Simulation summary

Task: estimate the harmonic transition-state theory on optB88-vdW//rev-vdW-DF2 result for the reaction PF* → F* + P* on Ru(0001) (remark: the same calculation in rev-vdW-DF2 missed its lab check on barriers).
Answer: 200 °C forward rate constant, log10(k/s⁻¹) 4.6, 300 °C forward rate constant, log10(k/s⁻¹) 6.1, 400 °C forward rate constant, log10(k/s⁻¹) 7.1 and log10 of the reverse rate constant in s⁻¹ at 300 °C, per site at unit coverages 5.7

Task: estimate the harmonic transition-state theory on rev-vdW-DF2 result for the reaction Mo((CH3)3CN)2(CH3)Cl* + H* → Mo((CH3)3CN)2Cl* + CH4* on Mo(110) (remark: this method missed its lab check on barriers; a ligand is bound by another atom than usual; further bonds break past the saddle).
Answer: log10 of the forward rate coefficient in s⁻¹ per surface site at 200 °C, for unit coverages of the reactants 0.6, log10 of the forward rate coefficient in s⁻¹ per surface site at 300 °C, for unit coverages of the reactants 2.7 and log10 of the forward rate coefficient in s⁻¹ per surface site at 400 °C, for unit coverages of the reactants 4.2